Simulation summary

Q: What does r²SCAN give for Pca2_1 HfO2:Mo with 6.25% Mo and 3.12% charge-compensating vacancies, both on the cation sublattice (stress-free, one quasi-random Hf29Mo2O64 cell, uniform polarization reversal with oxygen crossing the cation planes, through Pbcm) (remark: not checked against measurements)?
A: The switching barrier E_b is 166.5 meV per formula unit, the energy difference between the reversed and initial states at fixed dopant positions is 4.1 meV per formula unit and the ferroelectric polarization P_s along c, half of the total reversal 2P_s is 70.7 μC/cm2.

Q: What does r²SCAN+rVV10 give for polar orthorhombic ZrO2 (space group Pca2₁) ((111) film at -3% biaxial strain, uniform polarization reversal through the tetragonal structure) (remark: not checked against measurements; the path passes a structure below both polar states; the tetragonal structure is distorted)?
A: The switching barrier E_b is 23.6 meV per formula unit.

Q: What does r²SCAN give for Pca2₁ HfO2 with 3.12% Sr on cation sites, compensated by vacancies on 1.56% of O sites ((001) film at -3% biaxial strain, one quasi-random Hf31SrO63 cell, uniform polarization reversal with the polar and spacer layers swapping roles) (remark: not checked against measurements)?
A: The switching barrier E_b is 91.3 meV per formula unit, the energy difference between the reversed and initial states at fixed dopant positions is 31.1 meV per formula unit and the ferroelectric polarization P_s along c, half of the total reversal 2P_s is 57.1 μC/cm2.

Q: What does HSE06 on r²SCAN+rVV10 geometries give for polar orthorhombic HfO2 (space group Pca2₁) ((111) film at -3% biaxial strain, lowest unconstrained path found for polarization reversal in 32 formula units) (remark: not checked against measurements; the path passes a structure below both polar states)?
A: The switching barrier E_b is 23.1 meV per formula unit.

Task: estimate the DFT-LDA result for ZrO2 (polar orthorhombic, No. 29) doped with Y and Nb on 3.12% and 3.12% of the cation sites respectively (stress-free, one quasi-random Zr30YNbO64 cell, uniform polarization reversal through the tetragonal structure) (remark: not checked against measurements).
Answer: switching barrier E_b 35.3 meV per formula unit, energy difference between the reversed and initial states at fixed dopant positions -1.6 meV per formula unit and ferroelectric polarization P_s along c, half of the total reversal 2P_s 56.3 μC/cm2

Task: estimate the DFT-LDA result for Pca2₁ ZrO2 with 3.12% Ca on cation sites, compensated by vacancies on 1.56% of O sites ((111) film at -1% biaxial strain, one quasi-random Zr31CaO63 cell, lowest unconstrained path found for polarization reversal in 32 formula units) (remark: not checked against measurements).
Answer: switching barrier E_b 22.5 meV per formula unit

Q: What does r²SCAN+rVV10 give for wurtzite AlN containing 16.7 at.% indium relative to total cations ((0001) film at -2% biaxial strain, one quasi-random Al40In8N48 cell, lowest unconstrained path found for polarization reversal in 48 formula units) (remark: not checked against measurements)?
A: The switching barrier E_b is 107.5 meV per formula unit.

Q: What does r²SCAN give for Pca2₁ HfO2 with 3.12% Mg on cation sites, compensated by vacancies on 1.56% of O sites ((001) film at -2% biaxial strain, one quasi-random Hf31MgO63 cell, uniform polarization reversal with the polar and spacer layers swapping roles) (remark: not checked against measurements)?
A: The switching barrier E_b is 82.7 meV per formula unit, the energy difference between the reversed and initial states at fixed dopant positions is 24.3 meV per formula unit and the ferroelectric polarization P_s along c, half of the total reversal 2P_s is 55.4 μC/cm2.

Task: estimate the r²SCAN+rVV10 result for wurtzite GaN with Sc on 16.7% of the cation sites ((0001) film at -3% biaxial strain, one quasi-random Ga40Sc8N48 cell, lowest unconstrained path found for polarization reversal in 48 formula units) (remark: not checked against measurements).
Answer: switching barrier E_b 116.5 meV per formula unit

Q: What does HSE06 on r²SCAN+rVV10 geometries give for wurtzite AlN with 8.33% Zn and 8.33% Si on the cation sublattice ((0001) film at +3% biaxial strain, one quasi-random Al40Zn4Si4N48 cell, uniform polarization reversal through the layered hexagonal structure) (remark: not checked against measurements)?
A: The switching barrier E_b is 249.5 meV per formula unit.

Task: estimate the r²SCAN+rVV10 result for Pca2₁ Hf0.5Zr0.5O2 with 12.5% Sb on cation sites, compensated by vacancies on 3.12% of O sites (stress-free, one quasi-random Hf14Zr14Sb4O62 cell, uniform polarization reversal through the tetragonal structure) (remark: not checked against measurements).
Answer: switching barrier E_b 49.5 meV per formula unit, energy difference between the reversed and initial states at fixed dopant positions 27.2 meV per formula unit and ferroelectric polarization P_s along c, half of the total reversal 2P_s 37.2 μC/cm2

Task: estimate the r²SCAN+rVV10 result for Pca2₁ ZrO2 with 6.25% Lu on cation sites, compensated by vacancies on 1.56% of O sites (stress-free, one quasi-random Zr30Lu2O63 cell, uniform polarization reversal with the polar and spacer layers swapping roles) (remark: not checked against measurements).
Answer: switching barrier E_b 33.9 meV per formula unit, energy difference between the reversed and initial states at fixed dopant positions 13.8 meV per formula unit and ferroelectric polarization P_s along c, half of the total reversal 2P_s 48.4 μC/cm2

Task: estimate the HSE06 on r²SCAN+rVV10 geometries result for polar orthorhombic ZrO2 (space group 29) with a cation-site Ge fraction of 6.25% ((001) film at +1% biaxial strain, one quasi-random Zr30Ge2O64 cell, uniform polarization reversal with oxygen crossing the cation planes, through Pbcm) (remark: not checked against measurements).
Answer: switching barrier E_b 215.6 meV per formula unit

Task: estimate the GGA-PBEsol result for wurtzite-structure GaN with an overall cation-site Sc fraction of 50% and the dopants placed only in every other basal plane (stress-free, Ga24Sc24N48 cell, lowest unconstrained path found for polarization reversal in 48 formula units) (remark: not checked against measurements).
Answer: switching barrier E_b 62.6 meV per formula unit

Q: What does HSE06 on r²SCAN+rVV10 geometries give for Pca2₁ Hf0.5Zr0.5O2 with 6.25% Y on cation sites, compensated by vacancies on 1.56% of O sites ((111) film at -2% biaxial strain, one quasi-random Hf15Zr15Y2O63 cell, uniform polarization reversal with the polar and spacer layers swapping roles) (remark: not checked against measurements)?
A: The switching barrier E_b is 39.6 meV per formula unit.

Task: estimate the HSE06 on r²SCAN+rVV10 geometries result for wurtzite Al0.75Sc0.25N with Y on 8.33% of the cation sites (stress-free, one quasi-random Al32Sc12Y4N48 cell, uniform polarization reversal through the layered hexagonal structure) (remark: not checked against measurements).
Answer: switching barrier E_b 120.8 meV per formula unit

Q: What does r²SCAN+rVV10 give for wurtzite GaN containing 8.33 at.% lutetium relative to total cations ((0001) film at -2% biaxial strain, one quasi-random Ga44Lu4N48 cell, uniform polarization reversal through the layered hexagonal structure) (remark: not checked against measurements)?
A: The switching barrier E_b is 614.2 meV per formula unit, the energy difference between the reversed and initial states at fixed dopant positions is 0.1 meV per formula unit and the ferroelectric polarization P_s along c, half of the total reversal 2P_s is 137.5 μC/cm2.

Q: What does GGA-PBEsol give for polar orthorhombic (Pca21) ZrO2 with Mo on 6.25% of the cation sites and compensating vacancies on 3.12% of the cation sites (stress-free, one quasi-random Zr29Mo2O64 cell, uniform polarization reversal through the tetragonal structure) (remark: not checked against measurements)?
A: The switching barrier E_b is 34.3 meV per formula unit, the energy difference between the reversed and initial states at fixed dopant positions is 4.1 meV per formula unit and the ferroelectric polarization P_s along c, half of the total reversal 2P_s is 53.8 μC/cm2.

Task: estimate the r²SCAN+rVV10 result for Pca2₁ HfO2 with 6.25% Cd on cation sites, compensated by vacancies on 3.12% of O sites (stress-free, one quasi-random Hf30Cd2O62 cell, uniform polarization reversal with oxygen crossing the cation planes, through Pbcm) (remark: not checked against measurements).
Answer: switching barrier E_b 155.7 meV per formula unit, energy difference between the reversed and initial states at fixed dopant positions 0.1 meV per formula unit and ferroelectric polarization P_s along c, half of the total reversal 2P_s 63.6 μC/cm2

Q: What does GGA-PBEsol give for wurtzite GaN with 12.5% Zn and 12.5% Zr on the cation sublattice (stress-free, one quasi-random Ga36Zn6Zr6N48 cell, lowest unconstrained path found for polarization reversal in 48 formula units) (remark: not checked against measurements)?
A: The switching barrier E_b is 86.4 meV per formula unit.

Task: estimate the GGA-PBEsol result for wurtzite Al0.75Sc0.25N containing 2.08 at.% lanthanum relative to total cations (stress-free, one quasi-random Al35Sc12LaN48 cell, lowest unconstrained path found for polarization reversal in 48 formula units) (remark: not checked against measurements).
Answer: switching barrier E_b 77.4 meV per formula unit

Task: estimate the DFT-LDA result for Pca2₁ ZrO2 with 3.12% Sr on cation sites, compensated by vacancies on 1.56% of O sites (stress-free, one quasi-random Zr31SrO63 cell, uniform polarization reversal with the polar and spacer layers swapping roles) (remark: not checked against measurements).
Answer: switching barrier E_b 41.0 meV per formula unit, energy difference between the reversed and initial states at fixed dopant positions 22.6 meV per formula unit and ferroelectric polarization P_s along c, half of the total reversal 2P_s 51.2 μC/cm2

Task: estimate the DFT-LDA result for HfO2 (polar orthorhombic, Pca2_1) with Y on 6.25% of cation sites and O-site vacancies of which 1.56% of O sites are compensating and 1.56% uncompensated (stress-free, one quasi-random Hf30Y2O62 cell, uniform polarization reversal with the polar and spacer layers swapping roles) (remark: not checked against measurements).
Answer: switching barrier E_b 56.5 meV per formula unit, energy difference between the reversed and initial states at fixed dopant positions 8.6 meV per formula unit and ferroelectric polarization P_s along c, half of the total reversal 2P_s 55.3 μC/cm2

Q: What does GGA-PBEsol give for wurtzite AlN containing 33.3 at.% gadolinium relative to total cations ((0001) film at +3% biaxial strain, one quasi-random Al32Gd16N48 cell, uniform polarization reversal through the layered hexagonal structure) (remark: not checked against measurements)?
A: The switching barrier E_b is 201.2 meV per formula unit and the energy difference between the reversed and initial states at fixed dopant positions is 1.3 meV per formula unit.